{"formula": "orthorhombic Cr3C2(001) on top of orthorhombic Rb2Se3(010)", "xc": "r2SCAN+rVV10", "remark": "this method failed a lab check: work of separation", "work of interfacial separation [J/m2]": 1.78}
{"formula": "orthorhombic V2C(010) on top of tetragonal WSi2(110)", "xc": "r2SCAN+rVV10", "work of interfacial separation [J/m2]": 4.19, "shortest film–substrate distance [Å]": 1.95, "ΔΦ (V2C relative to WSi2) [eV]": -0.74}